Computed values

| Formula | Space group | System | Functional | Remark | Metastable (6−/5−) level relative to the valence band maximum [eV] |
|---|---|---|---|---|---|
| HfO2 | Pca21 | Ti on Hf's site next to interstitial H | r2SCAN | some electrons of Ti_Hf–H_i(-6) may be the host's own; Ti_Hf–H_i(-6) may not be converged | 4.92 |